Task: estimate the r2SCAN result for an In atom (bonded to 5 O and 1 H; to 6 O without the defect; 2.01 Å from the defect) at an O vacancy holding one H (charge +1; as H on metal; the missing O was bonded to 1 In and 2 Ga; nearest metals Ga at 1.8 Å, In at 2.0 Å, Ga at 2.7 Å, Zn at 3.2 Å and In at 3.3 Å) in amorphous mixed oxide of indium, gallium and zinc in the atomic proportions 2:1:1 (remark: such values missed their lab check, which had only other elements; a learned potential made the glass).
Answer: C_Q (e²qQ/h) of ¹¹⁵In -321 MHz and η_Q 0.27

Q: What does rev-vdW-DF2//r²SCAN+rVV10 give for the reaction Ru(tmm)(CO)3 → Ru(tmm)(CO)2* + CO (Ru(tmm)(CO)3 = tricarbonyl(trimethylenemethane)ruthenium) at a full inhibitor layer of acetylacetone (enol) (bound by Hacac + OH* → C5H7O2* + H2O; 2.0 per nm²) on a-TiO2 with an OH site density of 4.1 sites/nm² (1.46 nm² cell) (remark: not checked against measurements; an unconfirmed saddle; one patch of a glass that a learned potential made)?
A: The energy of the transition state with respect to the separated reactants is 1.44 eV, the activation barrier from the adsorbed state is 2.14 eV and the ΔE_TS, inhibited minus uninhibited surface, each at its best site is 0.38 eV.

Task: estimate the r²SCAN+rVV10 result for NF3 adsorbed on fluorinated monoclinic HfO2(001) with 7.6 bridging F per nm² (coverage 0.95 per nm², intact) (remark: one of several forms of this termination; the surface is metastable, as it has a lower form; at best metastable, as a reacted form is lower in r2SCAN+rVV10).
Answer: surface distortion energy 0.03 eV, distortion energy of the adsorbate, E_dist,ads 0.02 eV, adsorbate-slab interaction energy, excluding deformation energies -0.60 eV, E_c^nl contribution to E_ads -0.23 eV, ΔZPE_ads 0.05 eV and highest harmonic ν̃ of the adsorbate 1085 cm⁻¹

Task: estimate the ωB97M-V//ωB97X-D3(BJ) result for the gas-phase formation of MoO2ClF and SiH2ClF from MoO2F2 and SiH2Cl2 via ligand exchange (remark: not checked against measurements).
Answer: enthalpy of reaction at 298 K -42.0 kJ/mol, Gibbs free energy of the products relative to the reactants at 100 °C and 1 bar -46.1 kJ/mol, Gibbs free energy of the products relative to the reactants at 200 °C and 1 bar -47.1 kJ/mol, Gibbs free energy of the products relative to the reactants at 300 °C and 1 bar -48.1 kJ/mol and Gibbs free energy of the products relative to the reactants at 400 °C and 1 bar -49.1 kJ/mol

Task: estimate the r2SCAN result for a free-standing (110) slab, 0.64 nm thick, of IrAl [Pm-3m] (3 atomic layers, with 7.9 F atoms/nm² adsorbed in an ordered layer on the top face, 300 K, current along [1-10]) (remark: not checked against measurements).
Answer: ballistic electrical conductance per unit width with a rigid -0.2 eV shift of the Fermi level 4.75 G₀/nm, ballistic electrical conductance per unit width with a rigid -0.1 eV shift of the Fermi level 4.43 G₀/nm, ballistic electrical conductance per unit width with a rigid +0.1 eV shift of the Fermi level 3.07 G₀/nm and ballistic electrical conductance per unit width with a rigid +0.2 eV shift of the Fermi level 2.81 G₀/nm

Q: What does ωB97M-V/C-PCM//B3LYP-D4 give for the aqueous cleavage of the Si-O bond of Si(OH)3-OAl(OH)3⁻ (a cluster model of a silicate of Al) by water (helped by H3PO4) (3 further explicit waters, etchant at 1 mol/L, associative path) (remark: this method missed its lab check; the change with temperature is unreliable; the metal has fewer neighbors than in many solids, so may react far more easily than its film; the metal may hold too few waters; forms with a further bridge, which can be much lower, were left out)?
A: The log10 of the Eyring rate constant per bond (s⁻¹) at 80 °C and 1 M etchant is 1.0 and the log10 of the Eyring rate constant per bond (s⁻¹) at 160 °C and 1 M etchant is 1.0.

Task: estimate the ωB97M-V//PBE0-D3(BJ) result for the gas-phase reaction Sb(OtBu)3 + NH3 → Sb(NH2)(OtBu)2 + tBuOH (remark: not checked against measurements; the barrier from the reactants' complex may be much higher).
Answer: ΔH‡ (298 K), one step, relative to separated reactants 55.8 kJ/mol, single-step activation free energy from separated reactants at 298 K and 1 bar 103 kJ/mol, single-step activation free energy from separated reactants at 500 K and 1 bar 135 kJ/mol and single-step activation free energy from separated reactants at 700 K and 1 bar 167 kJ/mol

Task: estimate the TASK on r²SCAN geometries result for InGaZnO4 (R3m) with Si on 6.25% of the Zn sites (7.7×10²⁰ cm⁻³) (crystal with Ga and Zn in separate layers, periodic array of neutral dopants, at the undoped r2SCAN lattice, site symmetry m, no spin-orbit coupling) (remark: the same calculation in HSE06 missed its lab check).
Answer: calculated band gap change of the undoped host at the same electron concentration in a jellium background -0.039 eV, optical bandgap increase of the undoped host with as many excess electrons in a homogeneous neutralizing background 1.337 eV, optical mass of the pristine host at the same free-electron density with compensating jellium 0.503 mₑ and unscreened free-carrier plasma energy of the undoped crystal with as many electrons and a uniform neutralising background 2.05 eV

Q: What does r²SCAN+rVV10 give for a Ga DB backed by three As atoms near the GaAs(110)/HfO2 interface (1.0 Å into the GaAs from interface 1, the upper (110) face of GaAs against HfO2, total charge 0, reaction: Ga• + H2 → Ga-H + H) (remark: one path at one site in one model; the H2 is bound to the site; the released atom ends up bonded, not free; not checked against measurements)?
A: The forward reaction barrier is 0.72 eV.

Q: What does r²SCAN with semicore states give for an O atom (bonded to 2 In and 1 Ga at 1.81 to 2.14 Å) in amorphous InGaZnO4 generated with a cooling rate of 270 K/ps (defect-free, quenched sample 6) (remark: such values missed their lab check; a learned potential made the glass)?
A: The ¹⁷O C_Q is 4.77 MHz.

Task: estimate the r²SCAN+rVV10 result for an N atom (in C9H24HfN3; bonded to 2 C and Hf) of the adsorbed product of the step Hf(NEtMe)4 → Hf(NEtMe)3* + NEtMe* on bare m-ZrO2(-111) surface (coverage 0.75 per nm²) (remark: the product may have lower forms).
Answer: min. N-C bond distance 1.45 Å, maximum N–C bond length 1.46 Å, bond length d(N-Hf) 2.04 Å and height h above the top non-H atom of the adsorbate-free slab 2.5 Å

Task: estimate the r²SCAN ΔSCF on HSE06 geometries result for a Si atom (bonded to 4 Si at 2.35 to 2.36 Å; 8.6 Å into the Si from the interface) in a stack of SiO2 on Si(110) (remark: atoms' shifts narrowly missed their lab check; one small model of the interface; the frozen core made Si's shifts 12% too large in test molecules).
Answer: ΔBE(Si 2p) vs. the mean in the Si interior 0.00 eV

Q: What does BEEF-vdW + harmonic transition-state theory on rescaled rev-vdW-DF2 geometries and vibrations give for outward diffusion of O at the Al-terminated θ-CuAl2(001) surface (the most weakly bound atom of an adsorbed layer of 9.6 O atoms/nm² (7 per cell), with the others left on the surface, from its most stable site up to 2.15 Å deep to that on the surface) (remark: not checked against measurements; the layer reconstructs the surface, and other reconstructions may be lower; a host atom moved far off its site; a whole plane shifted sideways, so it may depend on the slab's size)?
A: The log₁₀(k/s⁻¹) at 200 °C is 3.9, the log₁₀(k/s⁻¹) at 300 °C is 5.5 and the log₁₀(k/s⁻¹) at 400 °C is 6.6.

Task: estimate the transition-state theory on r²SCAN+rVV10 result for the reaction RuO4 → RuO3* + O* on bare W(110) (1.13 nm² cell, gas at 10 Pa) (remark: this method missed its lab check on sticking probabilities; a higher saddle may lie on the way; a lower, reacted state exists; an upper limit; no saddle was found; other bonds change too).
Answer: log10(r_net / s⁻¹) per site at 150 °C, competing reactions neglected 4.3, log10(r_net / s⁻¹) per site at 250 °C, competing reactions neglected 4.3, log10(r_net / s⁻¹) per site at 350 °C, competing reactions neglected 4.2 and log10(r_net / s⁻¹) per site at 450 °C, competing reactions neglected 4.2

Task: estimate the r²SCAN ΔSCF on r²SCAN+rVV10 geometries result for an O atom (in a molecule with no bond to the surface; bonded to C; accepting 3 H bonds from O) of intact adsorbed hexafluoroacetylacetone (enol) on α-Al2O3 (0001) (hydroxylated, bridging OH: 15.3 nm⁻²) (coverage 0.73 per nm²) (remark: its lab check passed, but had no case like this; at best metastable, as a reacted form is lower; less sure, as electrons probably drifted into a level that the hole pulls down; a charge-transfer final state, so the main line may lie higher).
Answer: O 1s XPS peak position on a binding-energy scale zeroed at the adsorbate-free surface's vacuum level and calibrated with one measured line 537.40 eV, O 1s binding energy shift relative to the substrate peak 3.16 eV and final-state (screening) contribution to the O 1s binding energy shift from the substrate line -0.24 eV

Q: What does rev-vdW-DF2 give for CH3NH on the (110) surface of molybdenum?
A: The total net Bader charge summed over the adsorbate atoms is -0.50 e, the work-function difference between the surface with and without the adsorbate, one adsorbate per 1.12 nm² is -0.45 eV and the highest unscaled harmonic adsorbate frequency ω_max is 3314 cm⁻¹.

Q: What does rev-vdW-DF2//r²SCAN+rVV10 give for the reaction C2H5S2* + H* → ethanedithiol at a full inhibitor layer of 1,2-ethanedithiol (bound by ethanedithiol + NH2* → C2H5S2* + NH3; 3.4 per nm²) on a-Si3N4 surface bearing 4.3 NH2 groups and 4.3 NH groups per nm² (1.16 nm² cell) (remark: r2SCAN+rVV10 missed its lab check on layers' densities and losses; its edge-sharing tetrahedra may be unusually reactive; one patch of a glass that a learned potential made; the reference surface relaxed to a lower form; the slab has a lower form)?
A: The reaction energy to the separated products is 3.28 eV.

Q: What does r²SCAN+rVV10 give for one CO2 molecule in amorphous silicon oxycarbide with 9% C and no H (modelled as Si42C10O64) (at one cell's lowest site, centred 2.86 Å from the nearest atom of the undisturbed glass, closest contact C to O 2.86 Å, at rest) (remark: the glass is a bond-switching model; for the intact gas, which may also react with the glass)?
A: The highest harmonic vibrational wavenumber of the guest in the rigid glass is 2410 cm⁻¹, the 2nd highest guest harmonic frequency in the frozen-host approximation is 1350 cm⁻¹, the ω_harm of the guest (3rd highest mode, fixed host) is 640 cm⁻¹, the 4th highest harmonic normal-mode frequency of the gas species with the glass network fixed is 630 cm⁻¹, the 5th highest harmonic normal-mode frequency of the gas species with the glass network fixed is 130 cm⁻¹ and the 6th highest harmonic normal-mode frequency of the gas species with the glass network fixed is 110 cm⁻¹.

Q: What does r²SCAN on r²SCAN+rVV10 geometries give for intact adsorbed SiMe3Cl on Si(100)-p(2×2) (clean, buckled dimers) (coverage 0.85 per nm²) (remark: at best metastable, as a reacted form is lower)?
A: The ΔE_vac (adsorbate-covered minus adsorbate-free surface) is -1.32 eV.

Task: estimate the rev-vdW-DF2 result for scission of surface-bound CHCHCHCHCH into surface-bound CHCHCH and C2H2 on the Al/Rh termination of RhAl(110) (remark: not checked against measurements).
Answer: reaction energy at infinite separation of the adsorbed species 0.03 eV

Q: What does LDA + Landauer transport give for the D022 Al3Ti(112) / 7.3 F atoms per nm² / D022 Al3Ti(112) junction (listed from the bottom up, close-packed rows parallel, the two leads twinned) (remark: the same calculation in r2SCAN missed its lab check on sharp joins of pure metals; an idealized interface; its magnetic state is unsure; a lower structure may exist)?
A: The spin-up areal resistance is 5.15 fΩ m² and the spin-down resistance-area product is 5.15 fΩ m².

Q: What does dielectric-dependent range-separated hybrid r²SCAN give for free-standing monolayer ZrNCl (β)?
A: The calculated electronic band gap is 3.88 eV.

Task: estimate the r²SCAN on HSE06 geometries result for a vacancy of O next to a vacancy of Zn in wurtzite ZnO [P63mc] (charge +1, spin 1/2, about C1 symmetry, nucleus: O with 3 Zn at 1.89 to 1.90 Å, 3.5 Å from the atom with the most spin) (remark: in a test radical the isotropic part was over 25% off the all-electron value).
Answer: isotropic hyperfine interaction with the oxygen-17 nucleus -10.8 MHz and anisotropic ¹⁷O hyperfine coupling constant b (A∥ = a + 2b) -11.8 MHz

Task: estimate the scalar-relativistic ωB97M-V result for the C + Ti system (two neutral atoms in free space) (lowest electronic state found, head-on collision, by centre-of-mass energy) (remark: not checked against measurements).
Answer: distance of closest approach r_0 at E = 1 eV 1.226 Å, distance of closest approach r_0 at E = 3 eV 1.175 Å, distance of closest approach r_0 at E = 10 eV 1.062 Å, distance of closest approach r_0 at E = 30 eV 0.910 Å, distance of closest approach r_0 at E = 100 eV 0.711 Å and distance of closest approach r_0 at E = 300 eV 0.523 Å